Calculated properties

formula  symmetry  case  theory  result
VTi2WO8  C222, No. 21  -  TPSS  density of states within about 0.4 eV of the Fermi level 0.442 states/eV per atom; spin polarisation near the Fermi level 44.13 %; largest spin moment on one atom 1.712 μB
ZrHf3N4  P4/mmm, No. 123  -  LAK  density of states within about 0.4 eV of the Fermi level 0.302 states/eV per atom
CdGeN2 (cadmium germanium nitride)  P3m1, No. 156  C_N (next to 1 Ge), 5.56% C  GGA-PBEsol  density of states within about 0.4 eV of the Fermi level 0.162 states/eV per atom
orthorhombic PdS2  Pbca  -  r²SCAN  density of states within about 0.4 eV of the Fermi level 0.137 states/eV per atom
TiNbCN  R3m  neutral N vacancy, 28-atom cell  GGA-PBE  density of states within about 0.4 eV of the Fermi level 0.374 states/eV per atom
CsCl-type OsTi  -  -  GGA-PBE  density of states within about 0.4 eV of the Fermi level 0.205 states/eV per atom
O3-TiNaO2  R-3m, No. 166  neutral Va_Ti, 28-atom cell  GGA-PBE  density of states within about 0.4 eV of the Fermi level 0.275 states/eV per atom; spin polarisation near the Fermi level 50.71 %; largest spin moment on one atom 0.428 μB
Ba2TiTaO6  P4/mmm  -  GGA-PBE  density of states within about 0.4 eV of the Fermi level 0.234 states/eV per atom
AuPdCaSi2  F222, No. 22  -  GGA-PBEsol  density of states within about 0.4 eV of the Fermi level 0.416 states/eV per atom; energy of mixing from CaPd2Si2 and CaAu2Si2 in the I4/mmm structure 3.471 meV/atom
LiAl (lithium aluminide)  R-3m, No. 166  neutral Li_Al, under +2% of biaxial strain in the (111) plane, 32-atom cell  GGA-PBEsol  density of states within about 0.4 eV of the Fermi level 0.174 states/eV per atom
CdGeAs2  Amm2  Sb substituting for Ge (site 2 of 2), 1 in 8  GGA-PBE  density of states within about 0.4 eV of the Fermi level 0.296 states/eV per atom
CSi3  P2_1/m, No. 11  -  r²SCAN  density of states within about 0.4 eV of the Fermi level 0.156 states/eV per atom; highest zone-centre vibration of the computed cell 812.1 cm⁻¹
6R-calcium disilicide  R-3m, No. 166  Na_Ca, 1 in 8  r²SCAN  density of states within about 0.4 eV of the Fermi level 0.125 states/eV per atom
Al2CuAg  P2/m, No. 10  under +2.4% of biaxial strain in the (001) plane (on the ordered crystal's own axes)  GGA-PBE  density of states within about 0.4 eV of the Fermi level 0.325 states/eV per atom
RhLaGe3  Fmm2, No. 42  neutral Va_Ge (4-fold site), under +1.2% of biaxial strain in the (110) plane (on the ordered crystal's own axes), 25-atom cell  r²SCAN  density of states within about 0.4 eV of the Fermi level 0.382 states/eV per atom
TaW7  P-4m2, No. 115  -  DFT-LDA  density of states within about 0.4 eV of the Fermi level 0.465 states/eV per atom